Computed values

According to r²SCAN, the orthorhombic Sr7GeN6 (100) surface (No. 60) (top layer Sr, then Sr and N, from the bulk band edges) has a valence band maximum below the vacuum level of 1.89 eV.

At the HSE06 level, the (101) surface of Ag2InGaSe4 (I-4) (ending in Ag over Se, from the bulk band edges) shows a valence band maximum below the vacuum level of 5.86 eV.

According to r²SCAN, the (10-1) surface of Cu4Ga3AlSe8 (P1) (ending in Cu2Ga2Se4 over Cu2GaAlSe4, from the bulk band edges) has a valence band maximum below the vacuum level of 5.10 eV.

At the HSE06 level, the InAs (100) surface (top layer half a layer of In, then As, from the bulk band edges) shows a valence band maximum below the vacuum level of 4.87 eV. Experimentally, InAs (F-43m) has an ionisation energy of 5.3 eV (photoemission threshold).

According to r²SCAN, the trigonal La6Ti3S14 (10-10) surface (No. 143) (top layer S, then S, La, TiS and LaS, from the bulk band edges) has a valence band maximum below the vacuum level of 4.35 eV.

According to HSE06, the (100) surface of DyFeO3 (Pnma) (ending in 2 O over Dy, from the bulk band edges) (remark: 4f levels left out) has a valence band maximum below the vacuum level of 6.88 eV.

According to HSE06, the (010) surface of FeB2O4 (P-1) (ending in O over B, from the bulk band edges) has a valence band maximum below the vacuum level of 6.56 eV.

According to r²SCAN, the orthorhombic Nb2Te3O11 (011) surface (No. 18) (top layer O (out of TeO2), then O, O, Te, O, TeO (out of TeO2) and O, from the bulk band edges) has a valence band maximum below the vacuum level of 7.38 eV.

At the HSE06 level, the cubic Sr3NF3 (210) surface (No. 221) (top layer SrN (out of Sr2NF), then SrF (out of SrF2) and Sr2NF, from the bulk band edges) shows a valence band maximum below the vacuum level of 2.50 eV.

According to HSE06, the (101) surface of CuInTeS (I212121) (ending in S over In, from the bulk band edges) has a valence band maximum below the vacuum level of 5.66 eV.

According to HSE06, the tetragonal LaAgTiO4 (100) surface (No. 129) (top layer LaAgTiO4, then LaAgTiO4, from the bulk band edges) has a valence band maximum below the vacuum level of 6.21 eV.

According to HSE06, the orthorhombic YCrS3 (100) surface (No. 62) (top layer 2 S, then Y, from the bulk band edges) has a valence band maximum below the vacuum level of 6.39 eV.